Calculated properties

## bixbyite diindium trioxide (Ia-3), Sn–H defect pair (Sn_In–H_i)
r²SCAN results
binding energy E_b (energy released on pairing) for Sn_In^+1 + H_i^+1 ⇌ (Sn_In-H_i)^+2: -0.32 eV

## monoclinic HfO2 (P21/c), Al on Hf's site next to In on Hf's site
PBE0 results
remark: the host may rearrange around Al_Hf–In_Hf(0)
binding energy E_b (energy released on pairing) for Al_Hf^0 + In_Hf^0 ⇌ (Al_Hf-In_Hf)^0: 1.75 eV

## 3C-carborundum (F-43m), C–C defect pair (C_Si–C_Si)
HSE06 results
binding energy E_b (energy released on pairing) for C_Si^0 + C_Si^0 + 2 h⁺ ⇌ (C_Si-C_Si)^+2: 0.41 eV
binding energy E_b (energy released on pairing) for C_Si^0 + C_Si^0 + h⁺ ⇌ (C_Si-C_Si)^+1: 0.19 eV
binding energy E_b (energy released on pairing) for C_Si^0 + C_Si^0 ⇌ (C_Si-C_Si)^0: -0.06 eV

## HfZrO4 (Pc), Ta on Hf's site next to Y on Zr's site, an ordered alloy
PBE0 results
remark: some electrons of Ta_Hf–Y_Zr(-3) may be the host's own
binding energy E_b (energy released on pairing) for Ta_Hf^-2 + Y_Zr^-1 ⇌ (Ta_Hf-Y_Zr)^-3: -0.04 eV

## cubic zinc monoselenide, vacancy–vacancy defect pair (V_Se–V_Zn)
HSE06 results
binding energy E_b (energy released on pairing) for V_Se^+2 + V_Zn^-1 ⇌ (V_Se-V_Zn)^+1: 1.52 eV
binding energy E_b (energy released on pairing) for V_Se^+2 + V_Zn^-2 ⇌ (V_Se-V_Zn)^0: 2.10 eV
binding energy E_b (energy released on pairing) for V_Se^0 + V_Zn^-2 ⇌ (V_Se-V_Zn)^-2: 0.88 eV

## low quartz (silicon(IV) oxide), C–S defect pair (C_O–S_O)
HSE06 results
binding energy E_b (energy released on pairing) for C_O^+1 + S_O^0 ⇌ (C_O-S_O)^+1: 2.58 eV
binding energy E_b (energy released on pairing) for C_O^0 + S_O^0 ⇌ (C_O-S_O)^0: 0.69 eV

## alpha-tin(II) oxide, K–Y defect pair (K_Sn–Y_Sn)
r²SCAN results
binding energy E_b (energy released on pairing) for K_Sn^-1 + Y_Sn^+1 ⇌ (K_Sn-Y_Sn)^0: 0.27 eV

## β-Ga2O3 (C2/m), Fe on Ga's site next to interstitial H
HSE06 results
binding energy E_b (energy released on pairing) for Fe_Ga^+1 + H_i^+1 ⇌ (Fe_Ga-H_i)^+2: -0.31 eV
binding energy E_b (energy released on pairing) for Fe_Ga^0 + H_i^+1 ⇌ (Fe_Ga-H_i)^+1: 0.02 eV
binding energy E_b (energy released on pairing) for Fe_Ga^-1 + H_i^+1 ⇌ (Fe_Ga-H_i)^0: 0.70 eV